HSE06@PBE gives ordered CdSe0.4Te0.6 [Cm, no. 8] a computed widest gap near the Fermi level of 1.253 eV and a computed gap between filled and empty levels of 1.253 eV. Experimentally, CdSe0.4Te0.6 (alloy) has a band gap of 1.32 eV (minimum of gap versus composition).

PW91 gives a two-dimensional (2D) nanosheet of ZrTe2 [P-3m1, no. 164] (2 ML) a work function of 4.84 eV.